formula & case & method & remark & shortest distance between molybdenum and nitrogen atoms on opposite sides of the interface [Å] & shortest distance between molybdenum and titanium atoms on opposite sides of the interface [Å] \\
\hline
coincidence interface of Mo(110) with N-terminated TiN(111) & matched at 14:13 surface cells, rotated by 0.8°, TiN strained by 0.2% and -2.7% & r2SCAN & an idealized interface & 2.07 & 2.92 \\